Compound & Symmetry & Functional & Remark & Result \\
\hline
IrPd$_{5}$As & P4/mmm, #123 & GGA-PBEsol & - & cell volume per atom 15 Å³/atom \\
BaGa$_{2}$B$_{2}$O$_{7}$ & R32, #155 & r2SCAN+D3(BJ) & doubtful & directionally averaged hole effective mass (harmonic mean) 8.733 m_e \\